TiV4Mo (P2_1/m, #11) | DFT-r2SCAN | electronic DOS at the Fermi energy: 0.75 per eV per atom
Ba2Au3In4Sn (P-4m2) | DFT-r2SCAN | imaginary part of the interband dielectric function at 0.5 eV: 79 | imaginary part of the interband dielectric function at 0.75 eV: 47 | imaginary part of the interband dielectric function at 1 eV: 32 | imaginary part of the interband dielectric function at 1.25 eV: 23 | imaginary part of the interband dielectric function at 1.5 eV: 26 | imaginary part of the interband dielectric function at 2 eV: 15
La2ScAu2 (P4/mbm, #127) | DFT-r2SCAN | magnitude of the Sc quadrupole coupling constant: 5.60 MHz | highest ν_NQR(Sc): 1.20 MHz
MnZrSe3 (C2/m, #12) | r²SCAN shifted to the HSE06 gap | refractive index at 589 nm in a direction 23° from the b axis: 3.60 | refractive index (589 nm, 34° from c): 3.67 | index of refraction at 44° to the a-axis for a wavelength of 589 nm: 4.04
LaSnF5 (C2/c, #15) | DFT-r2SCAN | hole eff. mass (16° from bc-plane normal): 1.4 m₀ | hole eff. mass (16° from c): 2.5 m₀ | m*h,b: 4.3 m₀
ordered KHg0.5Cd0.5Br3 (R3, #146) | r²SCAN+rVV10 | computed Eg: 1.28 eV
Nb2IrZn (Pmmm, #47) | DFT-r2SCAN | second-order elastic constant C11: 360 GPa | second-order elastic constant C12: 152 GPa | second-order elastic constant C13: 111 GPa | second-order elastic constant C22: 327 GPa | second-order elastic constant C23: 169 GPa | second-order elastic constant C33: 326 GPa
Ba3LuSb3 (C2/c) | r²SCAN+rVV10 | Ba 5p orbital occupancy per atom: 6.0 | band center ε_5p − E_VBM of occupied Ba states: -13.86 eV | Lu 5d orbital occupancy per atom: 2.0 | Lu 4f orbital occupancy per atom: 14 | band center ε_4f − E_VBM of occupied Lu states: -5.48 eV | Sb 5s orbital occupancy per atom: 1.7